compound & space group & system & method & highest power factor over relaxation time (300 K) [×10¹⁰ W/(m K² s)] & highest power factor over relaxation time (600 K) [×10¹⁰ W/(m K² s)] & highest power factor over relaxation time (900 K) [×10¹⁰ W/(m K² s)] \\
\hline
Pt$_2$GeO$_6$ & C2/m, no. 12 & hole carriers & r2SCAN + SOC & 15 & 27 & 30 \\